Task: estimate the DD-r2SCAN result for the P_Se defect in ZnSe (lowest-energy structure taken separately for each charge) (remark: not checked against measurements).
Answer: V_rel (q = -1, EF = VBM) -5.0 Å^3, relaxation volume in charge state -1 with the Fermi level at the conduction band minimum -16.2 Å^3, change in formation energy per unit tensile biaxial strain in the (001) plane for charge state -1 with the Fermi level at the valence band maximum 17 meV/% and ∂E_form/∂ε for [110] uniaxial loading with free lateral relaxation, tensile strain positive, charge -1, Fermi energy at the VBM 9 meV/%

Task: estimate the r2SCAN meta-GGA result for an H atom (neighbours Ga at 1.54 Å (which has 3 O), Zn at 2.20 Å (4 O); nearest O at 2.43 and 2.56 Å) at an O vacancy holding one H (charge -1; as H on metal; the missing O was bonded to 2 Ga and 1 Zn; nearest metals Ga at 1.7 Å, Zn at 1.9 Å, Ga at 2.5 Å, Zn at 3.2 Å and Ga at 3.3 Å) in a-InGaZnO (In:Ga:Zn = 1:3:6) (remark: such values missed their lab check, which had only other elements; a learned potential made the glass; it may ionize in a larger cell; metals trap two of the electrons, and in HSE06 such forms are almost never as stable as charge +1).
Answer: nuclear quadrupole coupling constant C_Q of ²H 0.081 MHz and asymmetry parameter of the nuclear quadrupole interaction 0.08

Task: estimate the HSE06 hybrid DFT result for B on Si's site with added H near the interface of pseudomorphic Si0.75Ge0.25 on Si(001) (3.4 angstroms inside the silicon from interface 1) (remark: one site in one model; shallow levels aren't counted).
Answer: stable charge state for EF from EV to EC in Si₀.₇₅Ge₀.₂₅ 0.00 e

Task: estimate the HSE06 hybrid DFT result for the Zn_Ti defect in rutile TiO₂ [P4₂/mnm] (charge -1, spin 1/2, about Cs symmetry, nucleus: O with 2 Ti at 2.09 Å and 1 Zn at 2.11 Å, with the most spin) (remark: this charge is never the stable one).
Answer: p-orbital spin population in the atom's PAW sphere 0.712 electrons

Q: What does HSE06 on r2SCAN+rVV10 geometries give for zinc blende ZnS with Mg on 25% of the cation sites (stress-free, one quasi-random Zn36Mg12S48 cell) (remark: not checked against measurements)?
A: The E_VBM − E_VBM(wurtzite), aligned at the anions is -0.01 eV and the conduction band edge position relative to the wurtzite conduction band edge, aligned at the anions is -0.08 eV.

Q: What does transition-state theory on r2SCAN+rVV10 give for the reaction ZnEt2 → ZnEt* + Et* (dissociative adsorption) on bare HfO₂(1̄11) in the monoclinic phase (periodic cell with a 1.31 nm² cross section) (remark: this method missed its lab check on barriers; a higher saddle may lie on the way; a lower path may exist)?
A: The log10(k/s⁻¹) from the adsorbed state at 100 °C is 2.5, the log10(k/s⁻¹) from the adsorbed state at 200 °C is 4.6, the log10(k/s⁻¹) from the adsorbed state at 300 °C is 6.0 and the log10(k/s⁻¹) from the adsorbed state at 400 °C is 6.9.

Q: What does RPBE//rev-vdW-DF2 give for the reaction Ir(C2H4)2(acac)* → Ir(C2H4)(acac)* + C2H4* on Ir(111) precovered with 7.4 O per nm² (1.61 nm² cell, acac: acetylacetonate) (remark: the clean surface's value is doubtful; it binds differently on the clean surface)?
A: The change in apparent activation energy relative to the clean surface, both measured from the gas phase is 1.56 eV.

Q: What does r2SCAN meta-GGA give for Bi-doped Si₃Ge (P-4m2, 1.04% of Si sites substituted, 3.8×10²⁰ cm⁻³) (ordered alloy, neutral dopants (periodic supercell), site neighbored by 2 Si and 2 Ge, pristine r2SCAN lattice, site symmetry mm2, spin-orbit coupling excluded) (remark: not checked against measurements; another form is close in energy, and other methods may prefer it)?
A: The rigid-band Fermi level above the CBM of the pristine host at the same electron density is 0.299 eV and the rigid-band density of states at the Fermi level of the undoped host at the same electron concentration is 3.1e+21 per eV per cm³.

Q: What does HSE06 hybrid DFT give for the Hfᵢ defect in InP (at the energy minimum of the migration path) (remark: the same calculation in r2SCAN missed its lab check)?
A: The lowest principal value of the defect elastic dipole, q = +2, Fermi energy at the valence-band maximum (expansion positive) is 10.0 eV, the middle principal elastic dipole moment at charge +2, Fermi level at VBM (sign convention: positive expands the crystal) is 13.1 eV and the largest principal value of the elastic dipole tensor in charge state +2 with the Fermi level at the VBM (positive for lattice expansion) is 15.2 eV.

Q: What does r2SCAN on r2SCAN+rVV10 geometries give for an unsupported 6-cation-layer Hf₀.₅Zr₀.₅O₂ (100) slab cleaved from the antipolar Pbca phase (indexed with a = 10.0 Å, b = 5.2 Å, c = 5.1 Å, Hf and Zr on alternating planes, each surface with 1 NH in place of O per 27 Å²) (remark: not checked against measurements; the bare film is only metastable)?
A: The total-energy change per substitution of NH for O on the bare film, with uptake of NH₃ and release of H₂O (negative when energetically favoured) is 1.163 eV.

Task: estimate the PBEsol on r2SCAN geometries result for a single Ir interstitial in silicon-rich amorphous SiN:H with 13% H content (averaged over the lowest-energy site in each cell) (remark: not checked against measurements; the glass is a bond-switching model; this method may prefer other sites; a charge between them is left out, as it didn't stay on the guest; inside a band).
Answer: charge-state transition level (+3/+1) referenced to the VBM -0.24 eV

Q: What does r2SCAN meta-GGA give for a Ga atom (bonded to 5 O; 3.99 Å from the defect) at an O vacancy with one H 2.3 Å away (charge -1; as H on metal; the missing O was bonded to 2 In and 1 Ga; the metals nearest to the vacant site are Ga at 1.4 Å, In at 1.8 Å, In at 2.2 Å, Ga at 3.3 Å and Zn at 3.5 Å) in amorphous InGaZnO4 (cooled at 3 K/ps) (remark: not checked against measurements; a learned potential made the glass; metals trap two of the electrons, and in HSE06 such forms are almost never as stable as charge +1; without the cell's charged background, about 0.2 eV higher per unit of positive charge; with the core hole its sign may differ)?
A: The initial-state Ga 1s core-level shift (CLS) from the mean Ga binding energy in the defect-free film is -0.14 eV and the defect-induced initial-state shift in the Ga 1s binding energy of the same atom is -0.46 eV.

Task: estimate the HISS result for interstitial hydrogen near the interface of an Al₂O₃ layer on As-terminated GaAs(001) (GaAs side, 1.0 Å from interface 2, where Al₂O₃ meets the lower As-terminated (001) surface of GaAs, binds to 1 As in charge state +1 and to 1 As in charge state -1) (remark: one site in one model; the same calculation in HSE06 missed its lab check).
Answer: thermodynamic charge-state transition energy (+1/-1) from the valence band top of GaAs 1.06 eV

Q: What does PBEsol on HSE06 geometries give for Oᵢ-S_O in α-quartz SiO₂ (charge -1, spin 1/2, about C1 symmetry, nucleus: O with 2 Si at 1.61 to 1.62 Å, 2.8 Å from the atom with the most spin) (remark: this charge is never the stable one)?
A: The isotropic part of the ¹⁷O hyperfine tensor is -5.70 MHz, the electron–nuclear dipolar coupling constant T for ¹⁷O (A∥ = A_iso + 2T) is -2.79 MHz, the oxygen-17 quadrupole coupling constant (QCC) is -5.71 MHz and the Voronoi spin population of the atom is 0.021 electrons.

Q: What does HSE06-D3(BJ)//r2SCAN+rVV10 give for the ligand transfer F* + HCl → Cl* + HF, which hands Cl to a top Pb atom (originally bonded to 7 F) on β-PbF₂ (111) surface (lateral cell area of 1.35 nm²) (remark: r2SCAN+rVV10 missed its lab check on barriers; a higher saddle may lie on the way; no saddle was found; other bonds change too)?
A: The effective activation energy Ea,eff (largest uphill climb from any state to a later one, desorption included) is 0.64 eV.

Q: What does ωB97M-V/C-PCM//B3LYP-D4 give for H₃PO₄ attack on a Ga(OH)₂(H₂O)-PH₂ cluster representing GaP with Ga–P bond rupture in aqueous medium (3 added explicit waters, c(etchant) = 1 mol/L, via initial addition of the new group to the metal) (remark: this method missed its lab check; the change with temperature is unreliable; the metal has fewer neighbors than in many solids, so may react far more easily than its film; the metal may hold too few waters; ωB97M-V's barriers on metals are below measured ones)?
A: The log10(k_Eyring/s⁻¹) per bond at 80 °C with 1 mol/L etchant is 2.0 and the log10(k_Eyring/s⁻¹) per bond at 160 °C with 1 mol/L etchant is 4.0.

Task: estimate the RPBE on rescaled r2SCAN geometries result for an excess carbon atom in a-Ti₄₂C₁₇N₄₁ (one amorphous cell, bottleneck saddle of the minimum-barrier percolation path, N 1.37 Å, Ti 2.12 Å, Ti 2.16 Å, Ti 2.68 Å nearby, zero-point energy excluded) (remark: not checked against measurements; one hop may have a higher saddle; an unconverged hop may be higher; exchange with the host's own atoms wasn't searched, and may be easier; for H in metallic glasses such barriers are mostly above the measured ones; a learned potential made the glass).
Answer: permeation activation energy per atom relative to diamond 2.94 eV

Task: estimate the RPBE//r2SCAN+rVV10 result for AlN(0001) at 3 F per 4 top-layer Al, in which 6.0 N atoms per nm² have each been replaced by 3 F (lateral cell area of 1.00 nm²) (remark: a rebuilt layer, which a real surface needn't reach; the polar slab has an unscreened field).
Answer: change in the vacuum level from the unmodified surface, with potentials aligned deep in the slab -0.01 eV

Q: What does rev-vdW-DF2 give for the reaction SiBrCl2* → SiBrCl* + Cl* on Mo/Si-terminated tetragonal MoSi2(110)?
A: The Si–Cl distance in the transition state, breaking bond is 3.32 Å, the TS imaginary mode frequency with a frozen slab (absolute value) is 18 cm-1, the net Bader charge of the adsorbate at the transition state is -0.76 e and the zero-point energy contribution to the forward activation barrier is -0.01 eV.

Q: What does RPBE give for Si at the Σ9 (221)[1-10] symmetric tilt grain boundary in bcc W (one solute atom per 0.90 nm²) (remark: only its sign in r2SCAN was checked against measurements)?
A: The Rice-Wang change in work of separation per solute atom, solute left in its as-cleaved position (negative if embrittling) is 0.38 eV.

Q: What does r2SCAN-D4//ωB97X-D3(BJ) give for the product complex of the gas-phase abstraction NiCl2 + GeH3 → NiCl + GeH3Cl (doublet) (remark: not checked against measurements)?
A: The enthalpy minus the summed enthalpies of the isolated reactants, all at 298 K is -143.3 kJ mol⁻¹.

Task: estimate the r2SCAN+rVV10 + transition-state theory with a kT/h prefactor result for a regular Si–O bond in the interfacial region of SiO₂ on 4H-SiC(112̄0) (0.2 Å into the 4H-SiC from interface 1, total charge 0, reaction: Si-O + H2 → Si-H + H-O) (remark: one path at one site in one model; not checked against measurements).
Answer: log10(k_forward [s⁻¹]), ZPE included, at 125 °C -30.9, log10(k_forward [s⁻¹]), ZPE included, at 400 °C -12.7, decadic logarithm of the ZPVE-corrected rate constant of the reverse reaction in s⁻¹ at 125 °C -5.5 and decadic logarithm of the ZPVE-corrected rate constant of the reverse reaction in s⁻¹ at 400 °C 2.3

Q: What does r2SCAN with half a core hole give for an O atom (neighbours Zn at 2.04 Å (which has 4 O), Zn at 2.12 Å (5 O), In at 2.14 Å (6 O), In at 2.17 Å (5 O)) in amorphous In-Zn-O with In:Zn = 1:3 (no defects, quench #5, broadening = 1 eV, energy calibrated to expt. ZnO peak) (remark: not checked against measurements; a learned potential made the glass)?
A: The O K-edge XANES peak height (absolute cross section, peak 1 of 3) is 1.18 Mb, the σ_peak (O K-edge, 2nd of 3 peaks) is 0.94 Mb and the oxygen K-edge X-ray absorption cross section at peak 3 of 3 is 0.96 Mb.

Task: estimate the PBEsol on r2SCAN geometries result for antimony diffusion by exchange with a vacancy in Ti₂CN [I4₁/amd] (alloy with ordered site occupancy, diffusing atom at a Ti lattice site, forming a pair with a missing Ti atom) (remark: not checked against measurements; activation energies built on it missed their lab check).
Answer: migration barrier in all three dimensions 4.53 eV and highest transition-state energy among the impurity hops, referenced to the ground-state impurity–vacancy complex 2.73 eV

Task: estimate the HSE06 hybrid DFT result for a Si dangling bond (backed by three N) with added S near the interface of SiO2 on Si3N4 (6.8 Å into the amorphous Si3N4 from interface 1) (remark: one site in one model; the passivant doesn't stay bonded at the defect; the defect moves or rebonds away from this site; its rebonding leaves an atom further out short of a bond).
Answer: total spin magnetisation in charge state +4 1 Bohr magnetons, nearest-neighbour distance of the S atom (S–N), q = +4 1.639 Å, IAO-based partial atomic charge on S at total charge +4 0.91 e and largest Hirshfeld-projected spin on any one atom, an S atom, charge state +4 0.50 Bohr magnetons

Q: What does r2SCAN on HSE06 geometries give for v_O-Y_Al in α-Al₂O₃ (charge +1, spin 1/2, about C1 symmetry, nucleus: Y with 9 O at 2.07 to 3.04 Å, part of the defect, 3.06 Å from the atom with the most spin)?
A: The Voronoi spin population of the atom is 0.236 electrons.

Q: What does r2SCAN+rVV10 give for a bilayer of α-In2Se3-type Al2Te3 (fourfold side down) on α-In2Se3-type Al2Te3 (fourfold side up) in AcBbA CbBaC stacking (sites lettered from the bottom, anions in capitals) (remark: not checked against measurements)?
A: The valence band maximum at 0.26 of the way from Γ to M relative to the upper vacuum level is -5.853 eV, the layer 1 character of the valence-band maximum (bottom layer = 1) is 50 %, the layer 2 character of the valence-band maximum (bottom layer = 1) is 50 %, the conduction band minimum (CBM) relative to the top-side vacuum level, at 0.91 of the way from Γ to M is -4.795 eV, the fraction of the CBM probability density in layer 1 from the bottom is 50 % and the fraction of the CBM probability density in layer 2 from the bottom is 50 %.

Q: What does DFT-LDA give for La,V-codoped polar orthorhombic HfO₂ (Pca2₁) with 9.38% La and 9.38% V on the cation sites (stress-free, Hf₂₆La₃V₃O₆₄ SQS supercell, one configuration)?
A: The εr^S (static, mean) is 29.3, the ε11^S (static, a = long axis) is 24.3, the low-frequency dielectric constant along [010], clamped cell is 30.4 and the static k value along the polar c axis at fixed strain is 33.2.

Task: estimate the ωB97X-D3(BJ) result for the reactant adduct in the vapor-phase protolysis step Ti(CH₃O)₃Cl + CH₃OH → Ti(CH₃O)₄ + HCl (spin multiplicity 1).
Answer: ΔS(298 K, 1 bar) relative to separated reactants -163.4 J/(mol K) and total Hirshfeld charge of the reactant 1 fragment -0.21 e

Q: What does r2SCAN+rVV10 give for the ligand transfer F* + Hhfac → hfac* + HF, which hands hfac to the added Ga atom (originally bonded to 6 F) on GaF₃(011̄2) with a single extra GaF₃ formula unit (lateral cell area of 2.01 nm²) (remark: this method missed its lab check on barriers; a bond has opened before the start, over an unknown barrier; a lower path may exist; a more strongly bound state lies off this path; a surface atom is also pulled from its site; the barrier may be largely the molecule's release from another site)?
A: The effective activation energy Ea,eff (largest uphill climb from any state to a later one, desorption included) is 0.92 eV.

Task: estimate the r2SCAN meta-GGA result for an excess carbon atom in a-Mo₂C (one cell, most favorable site, Mo–2.12/2.13/2.17/2.19/2.26/2.34 Å) (remark: a most stable site has a host atom moved to another place, and a lower one may have been missed; a learned potential made the glass).
Answer: lowest of the three C vibrational frequencies with host atoms fixed 425 cm-1, middle of the three C normal-mode frequencies in a rigid host 555 cm-1 and C vibrational frequency (frozen host, highest of three modes) 603 cm-1

Task: estimate the r2SCAN+rVV10 result for layered hexagonal (held flat) ZnS with Mg on 8.33% of the cation sites (stress-free, one quasi-random Zn44Mg4S48 cell).
Answer: Bader charge of Zn (average) 1.00 e, Bader charge of Mg (average) 1.69 e and Bader charge of S (average) -1.06 e